Relaxed structures from a DFT study of C on Si's site at the Si core of the basal 90° Shockley partial in SiC (P63mc)

They can include metastable forms and reference structures, such as a clean host or a free molecule. Learned potentials proposed many of the starting structures, and made any amorphous part.

The defect in the dipole's cell (C449Si447, charge -2), relaxed in r2SCAN:
896
Lattice="19.5304 -20.1947 -1.4829 17.7455 20.1947 1.5496 0 0 12.3107" pbc="T T T"
C 7.013 -2.983 -0.082
Si 5.335 -2.256 -0.097
C 19.105 -17.969 -0.006
Si 20.9 -17.345 -0.017
C 15.686 -15.43 0.015
C 20.986 -15.449 0.002
Si 17.457 -14.806 0.012
Si 22.777 -14.823 0.003
C 17.5 -12.909 0.024
C 22.817 -12.917 0.024
Si 15.733 -12.283 0.028
Si 21.043 -12.282 0.025
Si 26.39 -12.305 0.044
C 10.428 -10.429 0.03
C 15.736 -10.4 0.039
C 21.054 -10.387 0.038
C 26.4 -10.388 0.047
Si 13.961 -9.787 0.04
Si 19.273 -9.757 0.041
Si 24.621 -9.736 0.043
C 8.648 -7.961 0.006
Si 10.42 -7.366 0.039
C 31.815 -5.312 0.044
Si 6.936 -4.858 -0.031
Si 28.18 -4.548 0.047
C 33.738 -2.807 0.024
C 28.172 -2.586 0.039
Si 31.96 -2.141 0.028
C 13.941 -7.905 0.052
C 19.251 -7.861 0.054
C 24.617 -7.821 0.051
C 29.974 -7.817 0.053
Si 15.696 -7.261 0.058
Si 21.024 -7.223 0.054
Si 26.401 -7.159 0.052
C 10.412 -5.514 0.061
C 15.643 -5.377 0.076
C 20.967 -5.335 0.064
C 26.386 -5.244 0.058
Si 12.139 -4.824 0.08
Si 17.392 -4.726 0.074
Si 22.738 -4.68 0.062
C 12.083 -2.937 0.125
C 17.273 -2.834 0.088
C 22.611 -2.794 0.068
Si 15.48 -2.219 0.107
Si 20.789 -2.18 0.075
Si 26.22 -2 0.104
C 15.248 -0.334 0.132
C 20.548 -0.301 0.075
Si 18.758 0.323 0.088
Si 24.014 0.374 0.116
Si 10.32 -2.411 0.153
Si 13.425 0.278 0.186
C 25.802 -0.125 0.299
C 9.897 -0.576 0.45
C 8.309 -0.561 1.102
Si 7.891 -2.395 1.443
C 2.937 -0.318 1.429
Si 4.761 0.293 1.375
C 4.941 2.185 1.438
Si 6.778 2.77 1.442
Si 18.24 -17.335 1.535
C 23.659 -15.468 1.537
C 18.33 -15.441 1.547
Si 20.109 -14.811 1.544
Si 7.768 -7.359 1.539
C 7.781 -5.501 1.522
C 4.441 -2.878 1.454
Si 2.716 -2.215 1.463
C 34.881 -0.29 1.545
C 29.501 -0.169 1.54
Si 36.681 0.333 1.535
C 6.821 4.68 1.495
Si 10.429 10.45 1.543
C 15.802 12.311 1.537
C 21.102 12.28 1.536
Si 17.586 12.932 1.533
Si 22.874 12.88 1.537
Si 12.242 12.985 1.536
C 17.648 14.824 1.517
C 22.911 14.759 1.515
Si 14.098 15.492 1.52
Si 19.437 15.451 1.509
C 19.559 17.348 1.482
Si 17.814 17.996 1.492
Si 14.825 -14.787 1.555
C 14.856 -12.9 1.565
C 20.153 -12.911 1.561
C 25.49 -12.94 1.576
Si 13.086 -12.288 1.565
Si 18.383 -12.283 1.564
Si 23.714 -12.287 1.567
C 13.087 -10.415 1.574
C 18.39 -10.393 1.577
C 23.727 -10.382 1.579
Si 11.312 -9.819 1.571
Si 16.613 -9.767 1.58
Si 21.944 -9.747 1.58
Si 27.292 -9.734 1.589
C 11.302 -7.953 1.578
C 16.588 -7.876 1.594
C 21.929 -7.845 1.591
C 27.297 -7.809 1.59
Si 13.053 -7.304 1.592
Si 18.352 -7.241 1.595
Si 23.709 -7.195 1.591
Si 29.08 -7.153 1.591
C 13.018 -5.428 1.615
C 18.293 -5.354 1.609
C 23.665 -5.302 1.599
C 29.093 -5.225 1.586
Si 9.543 -4.923 1.601
Si 14.752 -4.754 1.62
Si 20.054 -4.708 1.606
Si 25.448 -4.623 1.597
Si 30.921 -4.643 1.581
C 14.649 -2.861 1.646
C 19.927 -2.818 1.616
C 25.34 -2.739 1.604
C 30.994 -2.746 1.569
Si 18.123 -2.199 1.627
Si 34.668 -2.182 1.558
Si 23.474 -2.139 1.609
Si 29.184 -2.025 1.57
C 17.907 -0.314 1.635
C 23.14 -0.279 1.616
Si 21.383 0.338 1.617
Si 31.336 0.383 1.552
C 26.315 0.577 1.632
C 10.508 2.085 1.645
C 15.931 2.203 1.632
C 21.23 2.232 1.606
C 26.389 2.171 1.598
C 31.572 2.269 1.56
Si 12.302 2.77 1.639
Si 17.697 2.837 1.616
Si 22.977 2.874 1.6
Si 28.13 2.915 1.573
Si 33.344 2.873 1.557
C 12.235 4.674 1.597
C 17.611 4.727 1.593
C 22.913 4.761 1.586
C 28.159 4.805 1.572
Si 8.627 5.293 1.559
Si 14.02 5.334 1.593
Si 19.379 5.363 1.587
Si 24.667 5.406 1.583
Si 29.93 5.412 1.571
C 8.637 7.225 1.553
C 13.991 7.242 1.572
C 19.338 7.257 1.572
C 24.642 7.285 1.574
C 29.947 7.296 1.577
Si 12.204 7.87 1.566
Si 17.559 7.879 1.57
Si 22.872 7.882 1.571
Si 28.177 7.9 1.576
C 12.206 9.782 1.551
C 17.551 9.771 1.555
C 22.858 9.759 1.559
Si 15.777 10.41 1.551
Si 21.091 10.391 1.553
Si 26.398 10.366 1.567
C 9.558 -3.091 1.664
Si 12.867 -2.262 1.672
Si 16.101 0.309 1.66
C 12.574 -0.378 1.753
Si 10.705 0.185 1.887
Si 7.492 0.206 2.751
C 5.622 -0.36 2.884
Si 6.936 -4.858 3.047
C 7.013 -2.983 2.995
Si 5.336 -2.256 2.98
C 25.8 -0.121 2.959
Si 2.075 0.321 2.978
C 7.686 2.106 2.97
C 2.245 2.214 2.998
Si 4.056 2.829 2.986
Si 5.931 5.338 3.036
Si 22.072 15.418 3.046
C 16.899 17.365 3.035
C 19.108 -17.968 3.069
Si 20.902 -17.344 3.06
C 15.693 -15.424 3.092
C 20.987 -15.449 3.079
Si 17.462 -14.802 3.089
Si 22.777 -14.822 3.08
C 17.502 -12.907 3.101
C 22.817 -12.917 3.102
Si 15.735 -12.28 3.104
Si 21.043 -12.282 3.102
Si 26.39 -12.305 3.122
C 10.428 -10.426 3.106
C 15.737 -10.398 3.116
C 21.054 -10.386 3.116
C 26.4 -10.388 3.125
Si 13.962 -9.787 3.116
Si 19.273 -9.757 3.118
Si 24.621 -9.735 3.121
C 8.648 -7.96 3.084
C 13.941 -7.905 3.129
C 19.251 -7.861 3.131
C 24.617 -7.821 3.128
C 29.974 -7.817 3.13
Si 10.42 -7.366 3.116
Si 15.696 -7.261 3.135
Si 21.024 -7.223 3.131
Si 26.402 -7.158 3.129
C 10.412 -5.514 3.138
C 20.967 -5.335 3.142
C 31.815 -5.312 3.118
C 26.386 -5.243 3.131
Si 22.738 -4.679 3.14
Si 28.18 -4.546 3.124
C 22.61 -2.794 3.148
C 33.74 -2.808 3.101
C 28.173 -2.583 3.114
Si 31.962 -2.141 3.103
Si 26.221 -1.992 3.104
C 32.224 -0.258 3.078
Si 34.021 0.348 3.08
Si 24.016 0.374 3.119
C 34.205 2.239 3.09
C 23.839 2.261 3.137
C 28.994 2.374 3.116
Si 9.544 2.695 3.137
Si 20.351 2.85 3.146
Si 25.568 2.911 3.117
Si 30.746 2.921 3.104
C 9.527 4.629 3.116
C 14.933 4.711 3.137
C 20.27 4.738 3.129
C 25.549 4.794 3.109
C 30.808 4.804 3.109
Si 11.32 5.301 3.127
Si 16.709 5.353 3.13
Si 22.031 5.375 3.124
Si 27.3 5.431 3.109
C 11.31 7.224 3.107
C 16.67 7.253 3.112
C 21.994 7.264 3.112
C 27.295 7.305 3.112
Si 9.531 7.874 3.092
Si 14.885 7.875 3.109
Si 20.221 7.879 3.109
Si 25.522 7.893 3.11
C 9.537 9.795 3.082
C 14.882 9.774 3.093
C 20.208 9.765 3.095
C 25.512 9.76 3.105
Si 13.105 10.423 3.088
Si 18.44 10.402 3.091
Si 23.74 10.375 3.096
C 13.128 12.332 3.076
C 18.459 12.298 3.074
C 23.741 12.252 3.08
Si 14.92 12.949 3.073
Si 20.236 12.915 3.072
C 14.979 14.843 3.06
C 20.292 14.805 3.052
Si 16.779 15.468 3.053
C 15.643 -5.376 3.154
Si 12.139 -4.824 3.158
Si 17.392 -4.726 3.152
C 12.083 -2.937 3.202
C 17.274 -2.834 3.168
Si 10.32 -2.411 3.231
Si 15.48 -2.219 3.186
Si 20.789 -2.18 3.154
C 15.249 -0.334 3.211
C 20.547 -0.301 3.163
Si 18.758 0.323 3.173
Si 28.735 0.52 3.179
C 13.241 2.171 3.189
C 18.595 2.216 3.157
Si 15.017 2.818 3.169
Si 13.425 0.278 3.264
C 9.896 -0.576 3.527
C 8.309 -0.56 4.18
C 4.441 -2.878 4.532
Si 7.891 -2.395 4.52
Si 2.716 -2.214 4.54
C 2.936 -0.318 4.506
Si 4.76 0.293 4.453
C 4.94 2.185 4.516
Si 6.778 2.77 4.519
Si 18.248 -17.332 4.613
C 23.66 -15.468 4.615
C 18.334 -15.438 4.625
Si 14.835 -14.778 4.633
Si 20.112 -14.809 4.622
C 14.861 -12.893 4.643
C 20.155 -12.909 4.639
Si 13.092 -12.28 4.644
Si 18.384 -12.281 4.642
Si 23.714 -12.287 4.645
Si 11.312 -9.817 4.648
Si 7.768 -7.359 4.616
C 7.781 -5.5 4.6
C 31.011 -2.758 4.648
Si 34.673 -2.183 4.634
C 34.891 -0.29 4.614
Si 36.686 0.333 4.608
Si 31.423 0.382 4.642
Si 26.668 0.516 4.563
C 31.594 2.275 4.638
Si 33.358 2.879 4.634
C 6.821 4.68 4.573
Si 8.627 5.293 4.637
Si 29.946 5.438 4.649
C 8.637 7.225 4.63
C 24.645 7.282 4.648
Si 12.204 7.87 4.644
Si 17.559 7.879 4.648
Si 22.874 7.881 4.648
C 12.206 9.782 4.628
C 17.551 9.771 4.632
C 22.858 9.758 4.637
Si 10.429 10.45 4.621
Si 15.777 10.409 4.629
Si 21.092 10.391 4.631
Si 26.398 10.367 4.644
C 15.802 12.31 4.614
C 21.102 12.279 4.614
Si 17.586 12.932 4.61
Si 22.874 12.881 4.614
Si 12.242 12.985 4.612
C 17.648 14.824 4.594
C 22.911 14.759 4.592
Si 14.098 15.492 4.597
Si 19.437 15.451 4.586
C 19.56 17.348 4.559
Si 17.814 17.996 4.568
C 18.014 19.892 4.55
C 25.49 -12.939 4.654
C 13.089 -10.41 4.653
C 18.39 -10.392 4.655
C 23.727 -10.382 4.657
Si 16.613 -9.766 4.658
Si 21.944 -9.746 4.657
Si 27.292 -9.732 4.667
C 11.302 -7.952 4.656
C 16.588 -7.875 4.672
C 21.931 -7.843 4.668
C 27.297 -7.807 4.668
Si 13.053 -7.304 4.67
Si 18.353 -7.24 4.673
Si 23.711 -7.192 4.668
Si 29.08 -7.152 4.668
C 13.018 -5.428 4.693
C 18.294 -5.354 4.687
C 23.67 -5.295 4.675
C 29.095 -5.224 4.662
Si 9.543 -4.923 4.679
Si 14.752 -4.755 4.697
Si 20.055 -4.708 4.685
Si 25.451 -4.606 4.661
Si 30.928 -4.648 4.658
C 9.558 -3.091 4.741
C 14.649 -2.861 4.724
C 19.93 -2.818 4.696
C 25.352 -2.702 4.655
Si 18.125 -2.2 4.706
Si 23.489 -2.135 4.679
Si 29.217 -2.02 4.655
C 17.909 -0.315 4.718
C 23.202 -0.27 4.68
C 29.678 -0.189 4.652
Si 16.102 0.308 4.74
Si 21.415 0.339 4.691
C 10.508 2.085 4.723
C 15.932 2.202 4.711
C 21.239 2.231 4.685
C 26.432 2.38 4.664
Si 12.302 2.771 4.717
Si 17.698 2.837 4.695
Si 22.986 2.868 4.677
Si 28.164 3.005 4.654
C 12.235 4.674 4.675
C 17.611 4.727 4.672
C 22.918 4.756 4.663
C 28.18 4.863 4.652
Si 14.02 5.334 4.671
Si 19.38 5.363 4.666
Si 24.673 5.401 4.654
C 13.991 7.242 4.65
C 19.338 7.257 4.65
C 29.955 7.313 4.655
Si 28.178 7.904 4.652
Si 12.867 -2.262 4.75
C 12.574 -0.378 4.831
Si 10.704 0.184 4.965
Si 7.492 0.207 5.829
C 5.621 -0.36 5.962
C 7.685 2.106 6.048
C 19.112 -17.968 6.15
Si 20.904 -17.343 6.139
Si 6.936 -4.858 6.124
C 7.013 -2.983 6.073
Si 5.335 -2.255 6.058
Si 2.075 0.322 6.055
C 2.245 2.215 6.076
Si 4.056 2.829 6.064
Si 5.931 5.338 6.114
Si 20.236 12.915 6.149
C 14.98 14.841 6.136
C 20.292 14.805 6.129
Si 22.072 15.419 6.123
Si 16.78 15.467 6.131
C 16.903 17.363 6.112
C 15.698 -15.421 6.17
C 20.988 -15.448 6.158
Si 17.465 -14.801 6.167
Si 22.778 -14.822 6.158
C 17.504 -12.905 6.18
C 22.818 -12.916 6.18
Si 15.738 -12.278 6.183
Si 21.043 -12.281 6.18
Si 26.39 -12.304 6.199
C 10.429 -10.423 6.185
C 15.737 -10.396 6.195
C 21.054 -10.386 6.194
C 26.4 -10.387 6.203
Si 13.962 -9.784 6.195
Si 19.273 -9.756 6.196
Si 24.621 -9.734 6.198
C 8.648 -7.96 6.162
C 13.941 -7.904 6.208
C 19.252 -7.86 6.209
C 24.618 -7.818 6.206
C 29.974 -7.817 6.208
Si 10.42 -7.366 6.194
Si 15.696 -7.261 6.213
Si 21.025 -7.222 6.209
Si 26.401 -7.151 6.205
C 10.412 -5.514 6.216
C 15.644 -5.376 6.232
C 20.97 -5.333 6.22
C 31.819 -5.316 6.197
C 26.385 -5.231 6.206
Si 12.139 -4.824 6.236
Si 17.393 -4.727 6.23
Si 22.743 -4.676 6.217
Si 28.186 -4.546 6.201
C 17.274 -2.835 6.246
C 22.623 -2.788 6.225
C 33.752 -2.814 6.179
C 28.182 -2.585 6.194
Si 20.799 -2.181 6.232
Si 31.981 -2.141 6.18
Si 26.222 -2.037 6.204
C 20.572 -0.3 6.238
C 32.291 -0.263 6.163
C 25.833 -0.213 6.196
Si 18.771 0.323 6.249
Si 34.059 0.347 6.162
Si 24.059 0.361 6.216
Si 28.836 0.535 6.196
C 18.6 2.216 6.234
C 34.218 2.241 6.169
C 23.864 2.256 6.213
C 29.025 2.41 6.185
Si 9.543 2.695 6.214
Si 15.017 2.819 6.246
Si 20.357 2.848 6.223
Si 25.583 2.936 6.205
Si 30.771 2.939 6.178
C 9.527 4.63 6.193
C 14.933 4.711 6.215
C 20.274 4.737 6.206
C 25.549 4.814 6.198
C 30.822 4.821 6.185
Si 11.32 5.301 6.205
Si 16.709 5.353 6.208
Si 22.035 5.373 6.201
Si 27.302 5.453 6.189
C 11.31 7.224 6.184
C 16.67 7.253 6.189
C 21.996 7.263 6.189
C 27.295 7.32 6.191
Si 9.531 7.875 6.17
Si 14.885 7.875 6.186
Si 20.222 7.879 6.186
Si 25.521 7.896 6.188
C 9.537 9.796 6.159
C 14.882 9.774 6.17
C 20.208 9.765 6.172
C 25.51 9.763 6.182
Si 13.105 10.422 6.165
Si 18.44 10.402 6.168
Si 23.74 10.376 6.174
C 13.128 12.331 6.152
C 18.459 12.298 6.152
C 23.74 12.253 6.158
Si 14.921 12.948 6.15
C 12.083 -2.937 6.28
Si 10.32 -2.411 6.308
Si 15.481 -2.22 6.264
C 15.249 -0.334 6.289
Si 13.425 0.278 6.342
C 13.241 2.171 6.267
C 9.896 -0.577 6.605
C 8.309 -0.561 7.257
Si 4.76 0.293 7.531
C 4.44 -2.877 7.609
Si 7.891 -2.395 7.598
Si 2.716 -2.214 7.618
C 2.934 -0.318 7.585
C 4.94 2.185 7.594
Si 6.778 2.77 7.597
C 19.56 17.348 7.637
Si 17.815 17.996 7.646
C 18.014 19.893 7.628
Si 18.248 -17.332 7.693
C 23.66 -15.468 7.693
C 18.334 -15.439 7.704
Si 14.834 -14.78 7.71
Si 20.112 -14.809 7.701
C 14.86 -12.894 7.72
C 20.154 -12.909 7.717
C 25.49 -12.939 7.731
Si 13.091 -12.28 7.723
Si 18.384 -12.282 7.721
Si 23.714 -12.286 7.723
C 13.088 -10.41 7.732
C 18.39 -10.392 7.733
C 23.728 -10.381 7.734
Si 11.312 -9.817 7.728
Si 16.613 -9.766 7.736
Si 21.944 -9.746 7.735
Si 27.291 -9.73 7.744
C 11.302 -7.952 7.734
C 16.589 -7.875 7.75
C 21.931 -7.843 7.746
C 27.296 -7.802 7.745
Si 7.768 -7.359 7.694
Si 13.053 -7.304 7.749
Si 23.711 -7.192 7.746
Si 29.081 -7.152 7.745
C 7.781 -5.5 7.678
C 29.098 -5.226 7.74
Si 30.931 -4.651 7.735
C 31.02 -2.76 7.724
Si 34.678 -2.183 7.714
Si 29.23 -2.024 7.719
C 34.904 -0.291 7.704
C 29.732 -0.196 7.678
Si 36.693 0.334 7.693
Si 31.464 0.383 7.699
C 31.606 2.279 7.714
C 26.443 2.382 7.746
Si 33.367 2.882 7.711
Si 28.173 3.017 7.719
C 6.821 4.68 7.651
C 17.612 4.727 7.749
C 22.921 4.755 7.741
C 28.183 4.873 7.726
Si 8.627 5.293 7.714
Si 14.02 5.334 7.748
Si 19.381 5.362 7.742
Si 24.671 5.411 7.736
Si 29.951 5.445 7.724
C 8.637 7.225 7.708
C 13.991 7.242 7.728
C 19.339 7.257 7.727
C 24.644 7.289 7.729
C 29.957 7.319 7.732
Si 12.204 7.87 7.721
Si 17.56 7.879 7.725
Si 22.873 7.884 7.726
Si 28.179 7.909 7.731
C 12.206 9.782 7.706
C 17.551 9.771 7.71
C 22.857 9.76 7.714
Si 15.777 10.409 7.706
Si 21.091 10.391 7.709
Si 26.397 10.368 7.722
Si 10.429 10.45 7.698
C 15.802 12.31 7.691
C 21.101 12.28 7.691
Si 17.586 12.932 7.688
Si 22.873 12.881 7.692
Si 12.243 12.982 7.69
C 17.648 14.824 7.672
C 22.91 14.76 7.67
Si 14.103 15.489 7.675
Si 19.437 15.451 7.664
Si 18.353 -7.24 7.751
C 13.018 -5.428 7.771
C 18.295 -5.353 7.765
C 23.669 -5.298 7.754
Si 9.543 -4.923 7.757
Si 14.752 -4.755 7.775
Si 20.057 -4.708 7.762
Si 25.452 -4.615 7.753
C 9.558 -3.091 7.819
C 14.649 -2.861 7.801
C 19.933 -2.817 7.771
C 25.359 -2.724 7.76
Si 12.867 -2.263 7.828
Si 18.127 -2.2 7.782
Si 23.5 -2.138 7.763
C 17.914 -0.316 7.791
C 23.227 -0.269 7.774
Si 16.105 0.308 7.816
Si 21.431 0.339 7.774
Si 26.724 0.522 7.782
C 10.507 2.085 7.8
C 15.933 2.202 7.788
C 21.247 2.23 7.762
Si 12.302 2.771 7.794
Si 17.7 2.836 7.771
Si 22.996 2.865 7.753
C 12.235 4.674 7.752
C 12.573 -0.379 7.908
Si 10.704 0.185 8.042
Si 7.492 0.207 8.906
C 5.622 -0.36 9.04
Si 5.335 -2.256 9.136
Si 2.075 0.322 9.136
Si 28.848 0.535 9.135
C 7.685 2.106 9.126
Si 4.056 2.829 9.143
C 19.107 -17.969 9.23
Si 20.901 -17.344 9.218
C 15.692 -15.425 9.248
C 20.987 -15.449 9.236
Si 17.461 -14.803 9.245
Si 22.777 -14.822 9.236
C 8.648 -7.96 9.239
Si 6.936 -4.858 9.202
C 7.013 -2.983 9.15
C 32.282 -0.262 9.246
Si 34.054 0.348 9.246
C 2.245 2.215 9.156
C 34.216 2.241 9.249
Si 5.931 5.338 9.192
Si 9.53 7.875 9.248
C 9.537 9.797 9.237
C 14.882 9.774 9.248
C 20.208 9.765 9.25
Si 13.105 10.422 9.243
Si 18.44 10.402 9.246
C 13.129 12.331 9.231
C 18.459 12.298 9.23
C 23.74 12.253 9.235
Si 14.921 12.947 9.229
Si 20.236 12.915 9.227
C 14.981 14.84 9.216
C 20.292 14.805 9.207
Si 22.072 15.419 9.201
Si 16.781 15.466 9.209
C 16.906 17.362 9.191
C 17.501 -12.907 9.257
C 22.817 -12.916 9.257
Si 15.735 -12.281 9.262
Si 21.043 -12.282 9.258
Si 26.39 -12.304 9.277
C 10.428 -10.427 9.264
C 15.737 -10.399 9.273
C 21.054 -10.386 9.271
C 26.4 -10.387 9.28
Si 13.962 -9.787 9.274
Si 19.273 -9.757 9.275
Si 24.621 -9.734 9.276
C 13.941 -7.905 9.286
C 19.252 -7.86 9.287
C 24.618 -7.819 9.284
C 29.974 -7.817 9.286
Si 10.42 -7.366 9.272
Si 15.696 -7.261 9.291
Si 21.025 -7.222 9.287
Si 26.401 -7.153 9.287
C 10.412 -5.514 9.294
C 15.643 -5.377 9.309
C 20.97 -5.333 9.298
C 31.819 -5.315 9.277
C 26.385 -5.233 9.293
Si 12.139 -4.824 9.313
Si 17.392 -4.727 9.307
Si 22.743 -4.677 9.296
Si 28.186 -4.549 9.278
C 17.273 -2.835 9.321
C 22.623 -2.788 9.303
C 33.75 -2.813 9.257
C 28.182 -2.588 9.267
Si 15.48 -2.22 9.34
Si 20.798 -2.181 9.309
Si 31.979 -2.142 9.259
Si 26.226 -2.039 9.311
C 20.571 -0.301 9.313
Si 18.77 0.322 9.324
Si 24.064 0.365 9.327
C 13.241 2.171 9.344
C 18.6 2.216 9.31
C 23.866 2.257 9.296
C 29.018 2.403 9.252
Si 9.543 2.695 9.292
Si 15.017 2.819 9.323
Si 20.357 2.848 9.298
Si 25.583 2.939 9.287
Si 30.769 2.938 9.253
C 9.527 4.63 9.271
C 14.933 4.711 9.292
C 20.274 4.737 9.283
C 25.549 4.815 9.277
C 30.819 4.818 9.26
Si 11.319 5.301 9.283
Si 16.709 5.353 9.284
Si 22.035 5.373 9.278
Si 27.303 5.452 9.267
C 11.31 7.225 9.262
C 16.67 7.253 9.267
C 21.996 7.263 9.266
C 27.295 7.319 9.27
Si 14.885 7.875 9.264
Si 20.222 7.879 9.264
Si 25.521 7.895 9.269
C 25.511 9.762 9.262
Si 23.74 10.376 9.252
C 12.082 -2.937 9.357
Si 10.32 -2.411 9.386
C 15.248 -0.334 9.364
C 25.85 -0.206 9.372
Si 13.425 0.278 9.418
C 9.896 -0.576 9.683
C 8.309 -0.561 10.335
Si 4.761 0.293 10.609
C 4.441 -2.878 10.687
Si 7.891 -2.395 10.676
Si 2.716 -2.214 10.697
C 2.936 -0.318 10.664
C 29.647 -0.187 10.719
C 4.94 2.185 10.672
Si 6.778 2.77 10.675
C 6.821 4.68 10.729
C 22.91 14.759 10.748
Si 19.437 15.451 10.742
C 19.56 17.348 10.716
Si 17.815 17.996 10.725
C 18.015 19.893 10.713
Si 18.239 -17.335 10.771
C 23.659 -15.468 10.771
C 18.329 -15.441 10.781
Si 14.825 -14.787 10.789
Si 20.109 -14.811 10.778
C 14.856 -12.9 10.798
C 20.153 -12.911 10.794
C 25.49 -12.939 10.809
Si 13.086 -12.288 10.802
Si 18.382 -12.283 10.798
Si 23.714 -12.287 10.801
C 13.087 -10.416 10.81
C 18.39 -10.393 10.811
C 23.727 -10.382 10.812
Si 11.312 -9.819 10.805
Si 16.613 -9.767 10.814
Si 21.944 -9.746 10.813
Si 27.292 -9.733 10.822
C 11.302 -7.953 10.812
C 16.588 -7.876 10.827
C 21.931 -7.843 10.824
C 27.297 -7.807 10.823
Si 7.768 -7.359 10.772
Si 13.053 -7.305 10.826
Si 18.353 -7.241 10.828
Si 23.711 -7.192 10.825
Si 29.08 -7.153 10.824
C 7.781 -5.501 10.755
C 13.018 -5.428 10.848
C 18.294 -5.354 10.842
C 23.67 -5.295 10.833
C 29.095 -5.225 10.819
Si 9.543 -4.923 10.834
Si 20.055 -4.708 10.839
Si 25.452 -4.609 10.842
Si 30.927 -4.649 10.813
C 19.929 -2.818 10.847
C 31.008 -2.756 10.8
Si 34.672 -2.182 10.793
Si 23.489 -2.137 10.847
Si 29.212 -2.028 10.79
C 34.888 -0.29 10.791
Si 36.685 0.333 10.775
Si 31.411 0.382 10.763
C 21.239 2.231 10.838
C 31.59 2.275 10.79
C 26.428 2.382 10.835
Si 17.698 2.837 10.847
Si 22.986 2.869 10.831
Si 33.356 2.878 10.789
Si 28.164 3.002 10.796
C 12.235 4.674 10.83
C 17.611 4.727 10.826
C 22.918 4.756 10.819
C 28.18 4.859 10.801
Si 8.627 5.293 10.792
Si 14.02 5.334 10.826
Si 19.38 5.363 10.819
Si 24.672 5.401 10.819
Si 29.946 5.437 10.801
C 8.637 7.225 10.786
C 13.991 7.242 10.805
C 19.338 7.257 10.804
C 24.645 7.282 10.81
C 29.955 7.312 10.809
Si 12.204 7.87 10.799
Si 17.559 7.879 10.803
Si 22.873 7.881 10.804
Si 28.178 7.903 10.811
C 12.206 9.782 10.784
C 17.551 9.771 10.788
C 22.858 9.758 10.792
Si 10.429 10.45 10.776
Si 15.777 10.409 10.784
Si 21.092 10.391 10.786
Si 26.398 10.367 10.8
C 15.802 12.31 10.77
C 21.102 12.279 10.769
Si 17.586 12.932 10.766
Si 22.873 12.88 10.77
Si 12.243 12.983 10.768
C 17.648 14.824 10.751
Si 14.103 15.489 10.753
Si 14.752 -4.755 10.853
C 9.558 -3.091 10.897
C 14.649 -2.861 10.879
C 25.353 -2.704 10.861
Si 12.867 -2.262 10.905
Si 18.125 -2.2 10.858
C 17.908 -0.315 10.865
C 23.207 -0.27 10.861
Si 16.102 0.308 10.891
Si 21.416 0.339 10.853
C 10.508 2.085 10.878
C 15.932 2.202 10.864
Si 12.302 2.771 10.872
C 12.574 -0.378 10.986
Si 26.632 0.527 11.026
Si 10.704 0.184 11.12
Si 7.492 0.206 11.984
C 5.623 -0.36 12.118
Si 2.075 0.321 12.213
Si 28.755 0.526 12.212
C 7.686 2.106 12.203
C 2.245 2.214 12.233
Si 4.056 2.829 12.22
C 32.212 -0.258 12.329
Si 34.016 0.348 12.326
C 34.203 2.239 12.327
C 28.995 2.375 12.327
Si 30.748 2.923 12.332
C 9.527 4.63 12.349
C 30.807 4.804 12.338
Si 5.931 5.338 12.269
Si 27.301 5.43 12.35
C 11.31 7.224 12.34
C 16.67 7.253 12.344
C 21.994 7.264 12.344
C 27.295 7.304 12.349
Si 9.531 7.874 12.325
Si 14.885 7.875 12.342
Si 20.221 7.879 12.341
Si 25.522 7.892 12.347
C 9.537 9.796 12.315
C 14.882 9.774 12.326
C 20.208 9.765 12.328
C 25.512 9.76 12.339
Si 13.105 10.422 12.321
Si 18.44 10.402 12.324
Si 23.74 10.375 12.329
C 13.128 12.332 12.31
C 18.459 12.298 12.308
C 23.741 12.252 12.313
Si 14.92 12.948 12.307
Si 20.236 12.915 12.305
C 14.98 14.842 12.295
C 20.292 14.805 12.285
Si 22.072 15.419 12.279
Si 16.78 15.467 12.287
C 16.902 17.364 12.27
C 13.241 2.171 12.422
C 18.595 2.216 12.387
C 23.839 2.26 12.374
Si 9.544 2.695 12.37
Si 15.017 2.819 12.401
Si 20.352 2.85 12.376
Si 25.566 2.913 12.387
C 14.933 4.711 12.369
C 20.27 4.738 12.36
C 25.548 4.795 12.367
Si 11.32 5.301 12.36
Si 16.709 5.353 12.362
Si 22.031 5.375 12.355
C 18.014 19.892 13.789
